DFT results

1. CaMg₂PAs (No. 156), neutral P_As center, 45-atom simulation cell, with respect to the elemental phases: DFT (PBEsol) defect formation enthalpy ΔH_f -0.1 eV
2. Sr₉LaPd₄In₂ (No. 12), distant dopant pair: r2SCAN+SOC (remark: doubtful: it includes the strain energy of another functional's geometry) energy change ΔE on forming the pair from isolated defects 0.071 eV
3. PdNiGe (No. 129), Ag_Ge center, substituted fraction x = 1/8: SCAN (remark: doubtful: it includes the strain energy of another functional's geometry) substitution energy 2.3 eV
4. HfCrPt6 (P4/mmm), Zr substituting for Hf, 1 in 4: DFT (PBEsol) a-axis lattice constant 3.933 angstrom, c-axis lattice parameter 7.858 angstrom, average nearest-neighbor distance at the 12-coordinate dopant site 2.802 angstrom, atomic volume change ΔΩ/Ω_0 0.108 %
5. eta-Mn3N2 (I4/mmm), (110) surface, 5.9 Å film: HSEsol (remark: not the ground state) density of states within about 0.2 eV of the Fermi energy 0.262 states/eV per atom, spin polarisation in the vicinity of the Fermi level 43.63 %, maximum atom-resolved spin moment 3.952 μB
6. ordered HfSe₁.₅Te₀.₅ (No. 156), neutral Va_Se center (site 4 of 6), simulation box of 36 atoms: rMS-RPBEl density of states within about 0.4 eV of the Fermi energy 0.320 states/eV per atom
7. Ag₂WSe₄ (No. 121): vdW-DF3-opt1 computed bandgap 1.0 eV
8. MgGe₂SnSe₄ (No. 65): r2SCAN meta-GGA a-axis lattice constant 8.087 angstrom, b lattice parameter 11.41 angstrom, c-axis lattice parameter 4.025 angstrom, calculated density 5.404 g cm⁻³, nearest-neighbor distance averaged over all atoms 2.799 angstrom, average distance from Ge to its 6 nearest neighbors 2.855 angstrom
9. CoC4N2H8O4 (C2/m): HSE06+D3 maximum atom-resolved spin moment 2.728 μB
10. Ca₃STe₂ (No. 164), neutral Caᵢ center, 24-atom simulation cell, with respect to the elemental phases: MACE-MPA-0+D3(BJ) (machine-learned potential) defect formation enthalpy ΔH_f 2.8 eV
11. Zr₃Nb₂MoN₆ (No. 156), Ta_Nb center (site 2 of 2), substituted fraction x = 1/8: r2SCAN meta-GGA density of states within about 0.4 eV of the Fermi energy 0.385 states/eV per atom
12. CsRb₂Ag₃Sb₂ (No. 166): r2SCAN meta-GGA mean atomic volume 35 Å3/atom
13. ordered Mg₀.₄Cd₀.₆S (010) surface (No. 44), d_slab = 10.2 Å: DFT (PBEsol) EA 4.0 eV
14. Rb₂MnI₆ (111) surface (No. 225), d_slab = 12.8 Å: r2SCAN meta-GGA nearest-neighbor distance averaged over all atoms 2.974 angstrom, film thickness measured between the outermost atomic centers 9.708 angstrom, minimum nearest-neighbour distance 2.707 angstrom
15. ZrIrSn (No. 190), Ga_Sn center, substituted fraction x = 1/12: r2SCAN meta-GGA substitution energy -0.3 eV
16. La₆ZnIn (100) surface (No. 139), d_slab = 13.2 Å: HSE06 hybrid DFT computed bandgap 0.0 eV